First-principles data

* monoclinic hafnium(IV) oxide, titanium in an interstitial position, total magnetization (μB): 1 for q = +1, 0 for q = 0: HISS (remark: the spin is unsure; this method missed its lab check) (+/0) donor level above the valence band 5.87 eV, donor ionization energy (+/0) 0.70 eV